Calculated properties

Mn$_3$CuZn$_4$ (space group Im$\bar{3}$m, no. 229) | MS2 | near-Fermi-level density of states (DOS, window half-width ≈ 0.4 eV): 0.370 states/eV per atom | maximum local spin moment: 3.549 μB
PbSiGe$_2$ (space group P$\bar{4}$m2, no. 115), P$\bar{4}$m2 configuration | PBE | near-Fermi-level density of states (DOS, window half-width ≈ 0.4 eV): 0.118 states/eV per atom
W3Mo5N8 (space group P3m1), at 6 GPa | r2SCAN | near-Fermi-level density of states (DOS, window half-width ≈ 0.4 eV): 0.344 states/eV per atom
W$_5$Ge$_3$ (space group P6$_3$/mcm, no. 193), at the lattice parameters of Ta$_5$Ge$_3$ | r2SCAN | near-Fermi-level density of states (DOS, window half-width ≈ 0.4 eV): 0.731 states/eV per atom
HfTiTa$_2$Si$_8$ (space group Pm, no. 6), (001) biaxial strain, ε = -3.6% | revPBE | near-Fermi-level density of states (DOS, window half-width ≈ 0.4 eV): 0.388 states/eV per atom
thiospinel FeCo$_2$S$_4$ | RPBE | near-Fermi-level density of states (DOS, window half-width ≈ 0.4 eV): 0.798 states/eV per atom | shear modulus (VRH average): 47.96 GPa | Young's modulus (Voigt–Reuss–Hill average): 128.6 GPa | elastic tensor component C$_{11}$: 200.1 GPa | elastic tensor component C$_{12}$: 102.2 GPa | elastic tensor component C$_{44}$: 47.32 GPa
Fe$_{14}$CoNi (space group Cmmm, no. 65) | PBE | near-Fermi-level density of states (DOS, window half-width ≈ 0.4 eV): 0.817 states/eV per atom | DOS spin polarization near E$_F$: 0.54 % | maximum local spin moment: 2.538 μB
TaWCrC (space group P3m1, no. 156) | PBE | near-Fermi-level density of states (DOS, window half-width ≈ 0.4 eV): 0.867 states/eV per atom | E$_{rel}$ (reference: P$\bar{3}$m1 ordering, 0% unlike pairs): -7.381 meV per atom
ZrPt$_7$Si$_8$ (space group Pm, no. 6) | r2SCAN | near-Fermi-level density of states (DOS, window half-width ≈ 0.4 eV): 0.323 states/eV per atom
FeZnAsCl (space group Cm), +2.4% biaxial strain in the (001) plane, other dimensions held | LDA (remark: doubtful) | near-Fermi-level density of states (DOS, window half-width ≈ 0.4 eV): 0.933 states/eV per atom
NiZn$_5$O$_6$ (space group P3m1, no. 156) | LDA | near-Fermi-level density of states (DOS, window half-width ≈ 0.4 eV): 0.198 states/eV per atom | DOS spin polarization near E$_F$: -72.80 % | maximum local spin moment: 1.528 μB
MnFe$_2$Ni$_9$ (space group Cmmm, no. 65), pressure: 3 GPa | r2SCAN | near-Fermi-level density of states (DOS, window half-width ≈ 0.4 eV): 0.531 states/eV per atom | DOS spin polarization near E$_F$: -45.91 % | maximum local spin moment: 3.584 μB